Calculated properties

Calculations on an O vacancy near the interface of SiO2 on the polar faces of Al0.25Ga0.75N (1.0 Å into the amorphous SiO2 from interface 1, the metal face, (0001), of Al0.25Ga0.75N against SiO2) with TASK (remark: one site in one model; the same calculation in HSE06 missed its lab check) yield a 0/-2 trap level above the Al0.25Ga0.75N valence band edge of 3.68 eV. Calculations on Al-vacancy defect near the interface between Al2O3 and Al0.25Ga0.75N(0001) (3.4 Å into the Al0.25Ga0.75N from interface 1, the Ga face, (0001), of Al0.25Ga0.75N against Al2O3, at a site bonded to 4 N) with r2SCAN meta-GGA (remark: one site in one model; a broken-symmetry spin state; the same calculation in HSE06 missed its lab check) yield a +1/0 trap level above the Al0.25Ga0.75N valence band edge of 0.18 eV. Calculations on an interfacial N dangling bond backed by two Ga and one Al, with F added, in Si3N4 on the polar faces of Al0.25Ga0.75N (1.1 Å into the Al0.25Ga0.75N from interface 2, the N face, (000-1), of Al0.25Ga0.75N against Si3N4) with HSE06 hybrid DFT (remark: one site in one model; a metastable level; a lower structure may be missing; involves a charge at which the stack's own anions bond to each other; the carrier is trapped on other atoms nearby; this method missed its lab check) yield a +4/+2 trap level above the Al0.25Ga0.75N valence band edge of 0.91 eV, a +2/+1 trap level above the Al0.25Ga0.75N valence band edge of 1.80 eV and a +2/0 trap level above the Al0.25Ga0.75N valence band edge of 1.57 eV.